First-principles data

FePtPd3Ir3 (space group Pmm2), up-up-down magnetic order | DFT-LDA | calculated E_g 0.00 eV
SnO (space group Pca21), +3% uniaxial strain along [100] | SCAN+rVV10 | calculated E_g 1.81 eV [measured: unstrained SnO (P4/nmm): band gap = 0.7 eV]
Nb4InAlC2 (space group P-6m2) | GGA-PBEsol | calculated E_g 0.00 eV
LaAu2Cu2 (space group I4/mmm) | GGA-PBEsol | calculated E_g 0.00 eV
Mo4AuGeC2 (space group P-6m2), -2.4% uniaxial strain along [11-20], other dimensions held | HISS | calculated E_g 0.00 eV
C4H20Cl6Ir2O6 (space group P-1) | OFR2 | calculated E_g 2.15 eV
Cu3AsS3Se (space group Aem2) | vdW-DF2 | calculated E_g 0.00 eV
hR24-WB3 (space group R-3m) | HSE | calculated E_g 0.00 eV
AgSnBi2Te4 (space group P2/m) | r2SCAN-L | calculated E_g 0.00 eV
Sr2TeSe2 (space group I4/mmm), at 4 GPa | HSE | calculated E_g 1.60 eV
MgC2 (space group C2/m) | MS2 | calculated E_g 2.94 eV
La2CoCuO6 (space group R-3) | GGA-PBEsol | calculated E_g 0.00 eV